| Compound | Space group | Case | Theory | Remark | Formation energy [eV per atom] |
|---|---|---|---|---|---|
| intermetallic HfMn₃Li₈ | No. 156 | - | r2SCAN | not the ground state | 0.27 |
| scandium zinc nitride Sc₃ZnN | No. 63 | - | vdW-DF2 | doubtful: it includes the strain energy of another functional's geometry | -0.92 |
| In₃Ga₂P₂Sb₃ | No. 5 | - | optB88-vdW | doubtful: it includes the strain energy of another functional's geometry | -0.16 |
| ZnGa₂SeTe₃ | No. 1 | P1 ordered phase, 42% dissimilar pairs | PET-OMAD-S (machine-learned potential) | - | -0.39 |
| CaLaGeSn | No. 38 | - | PBEsol | - | -0.75 |
| intermetallic Sc₄PdNi₃ | No. 166 | - | SCAN | doubtful: it includes the strain energy of another functional's geometry | -0.64 |
| intermetallic Sc₂CoSn | No. 123 | - | LDA | - | -0.53 |
| Hf3Sn | Cmcm | - | LAK | doubtful: it includes the strain energy of another functional's geometry | -0.13 |
| In6N2P3Sb | Pm | - | PET-OMat-S (machine-learned potential) | - | 0.02 |
| intermetallic FeCu₂ | No. 11 | - | r2SCAN | not the ground state; doubtful: it includes the strain energy of another functional's geometry | 0.22 |
| strontium lanthanum telluride SrLa₃Te₄ | No. 65 | - | AM05 | doubtful: it includes the strain energy of another functional's geometry | -1.60 |
| intermetallic Fe₅Sn₇ | No. 107 | - | r2SCAN | - | 0.15 |
| magnesium cobalt oxide Mg₃CoO₆ | No. 148 | - | r2SCAN | - | -1.98 |
| SnSTe | No. 156 | - | LDA | - | -0.23 |
| intermetallic Zr₄Hg | No. 12 | - | r2SCAN | - | -0.09 |
| W2AlInO8 | Cm | - | AM05 | - | -2.22 |
| iron platinum silicide FePtSi | No. 194 | - | HSE06 | doubtful | -0.48 |
| barium silver copper selenide BaAgCuSe₂ | No. 67 | - | SevenNet-l3i5+D3(BJ) (machine-learned potential) | - | -0.84 |
| Lu4Co2Sn5 | C2/m | - | PBEsol | - | -0.56 |
| MgZn4SSe4 | I-4m2 | - | PBEsol | - | -0.79 |
| scandium ruthenium carbide ScRuC₂ | No. 129 | - | PET-OMat-S (machine-learned potential) | - | -0.14 |
| Li₂SiS₂Se | No. 44 | - | HSE06 | doubtful: it includes the strain energy of another functional's geometry | -1.09 |
| Hf2SiGe | Pmc21 | - | PBEsol | - | -0.80 |
| intermetallic Co₅Ag₃ | No. 25 | - | PBEsol | - | 0.39 |
| InB3PBi3 | Pmm2 | - | SCAN+rVV10 | doubtful: it includes the strain energy of another functional's geometry | 0.56 |
| intermetallic Ru₂Sn₃Pb | No. 42 | - | r2SCAN+rVV10 | - | -0.04 |
| Ge6H18F2N2Pd | C2/m | - | r2SCAN+rVV10+SOC | - | -0.16 |
| copper strontium tin selenide Cu₂SrSnSe₄ | No. 121 | - | r2SCAN | - | -0.77 |
| intermetallic TaCo₆Ti₅ | No. 65 | - | PBEsol | - | -0.36 |
| scandium tantalum iron germanide ScTaFeGe₂ | No. 12 | - | r2SCAN+rVV10 | - | -0.40 |
| intermetallic FeIr₄Cd₃ | No. 123 | - | MACE-MPA-0 (machine-learned potential) | - | 0.29 |
| Ag₂Bi₂ZrO₄Se₂ | No. 139 | - | MACE-MPA-0 (machine-learned potential) | doubtful: it includes the strain energy of another functional's geometry | -1.38 |